Computed values

HSE06-D3(BJ)//r2SCAN+rVV10 with a ωB97M-V cluster correction gives the reaction O-H* + SiH3(NiPr2) → O-SiH2(NiPr2)* + H2 (first ligand exchange) on OH-covered a-SiO2 with 4.1 OH sites per nm² (periodic cell with a 1.45 nm² cross section) (remark: r2SCAN+rVV10 missed its lab check on barriers; one patch of a glass that a learned potential made) an E_act (adsorbed reactants → TS) of 1.51 eV, a transition-state energy relative to the separated reactants of 0.56 eV and a ΔE‡_rev (adsorbed products → TS) of 2.09 eV.
r2SCAN+rVV10 gives the reaction SiHCl3(g) → SiCl3* + H* (dissociative adsorption) at the two atoms of the upper terrace's last dimer (bare Si and bare Si) on bare Si(001)-(2×1) surface with rebonded SB steps (4.73 nm² slab cell) (remark: this method missed its lab check on barriers; the steps were kept buckled, though a level form with spins is lower in some methods) a barrier height referenced to the adsorbed state of 0.47 eV, a transition-state energy relative to the separated reactants of 0.03 eV, a reverse barrier of 2.36 eV and an overall reaction barrier, maximum energy rise from any state to a subsequent state of 0.47 eV.